hydroxylated (101) face of α-cristobalite SiO₂ with 4.9 OH nm⁻² present as single silanols, band of the torsion of OH bonded to Si (mixed with the Hf-C stretch of CH3 bonded to Hf; one mode per cell) at the reacting site after the step O-H* + Hf(MeCp)2Me(OMe) → O-Hf(MeCp)2Me* + MeOH, in-plane cell area of 1.6 nm²
functional: GGA-PBEsol
remark: not checked against measurements; the product may have lower forms
infrared intensity per cell for polarization perpendicular to the surface: 7.2 km/mol

In-Ga-O in the amorphous phase (In:Ga at. ratio 1:1), O atom (bonded to 3 In at 2.03 to 2.12 Å), quenched sample no. 5, free of defects
functional: LAK on r2SCAN geometries
remark: such values missed their lab check; a learned potential made the glass
electric quadrupole coupling constant C_Q of the O-17 nucleus: 5.18 MHz

the gas-phase protolysis ZrCl2I2 + HI → ZrClI3 + HCl
functional: transition-state theory with Eckart tunneling on PW6B95-D3(BJ)//ωB97X-D3(BJ)
remark: the same calculation in ωB97M-V missed its lab check on rates
log10 k at 100 °C (high-pressure limit, k in cm³ molecule⁻¹ s⁻¹): -18.2
log10 k at 200 °C (high-pressure limit, k in cm³ molecule⁻¹ s⁻¹): -17.2
log10 k at 300 °C (high-pressure limit, k in cm³ molecule⁻¹ s⁻¹): -16.5
log10 k at 400 °C (high-pressure limit, k in cm³ molecule⁻¹ s⁻¹): -16.0

(Ba, Zr) co-substituted perovskite SrTiO₃ (1 Ba on Sr sites and 1 Zr on Ti sites per 8 formula units), one quasi-random cell, stress-free, space group R3, pseudocubic axes a ≤ b ≤ c
functional: GGA-PBEsol
remark: not checked against measurements
cell parameter a: 3.935 Å
b-axis lattice constant: 3.935 Å
c-axis length: 3.935 Å
volume per f.u.: 60.91 Å3
average M–X–M angle between connected octahedra: 167.8 degrees